Pt(111) on LaPO4(010) (monazite structure) / r2SCAN+rVV10 / spacing 2.11 Å
Sb(0001) in contact with HfO2(001) (tetragonal zirconia structure) / r2SCAN+rVV10 / spacing 2.67 Å
Rh(111) in contact with HfSi2(101) (C49 structure) / r2SCAN+rVV10 / spacing 1.60 Å
Cr(110) in contact with BaO-terminated BaTiO3(001) (cubic perovskite structure) / r2SCAN+rVV10 (remark: the interface didn't stay intact) / spacing 2.58 Å
RuAl(110) in contact with MgSiN2(100) (β-NaFeO2 structure) / r2SCAN+rVV10 / spacing 1.90 Å
NiAl(110) in contact with YAlO3(010) (orthorhombic perovskite structure) / r2SCAN+rVV10 / spacing 1.80 Å
Rh(001) in contact with ZnGa2O4(001) (spinel structure) / r2SCAN+rVV10 / spacing 1.82 Å
Au(001) in contact with TiO2(110) (rutile structure) / r2SCAN+rVV10 / spacing 1.93 Å
Zr(0001) in contact with C-terminated W2C(110) (ζ-Fe2N structure) / r2SCAN+rVV10 / spacing 1.73 Å
Co(0001) on ZnO(10−10) (wurtzite structure) / r2SCAN+rVV10 / spacing 1.99 Å
Pd(001) in contact with Hf-terminated SrHfO3(010) (orthorhombic perovskite structure) / r2SCAN+rVV10 / spacing 2.12 Å
Ir(111) in contact with La2O3(0001) (A-type sesquioxide structure) / r2SCAN+rVV10 / spacing 2.26 Å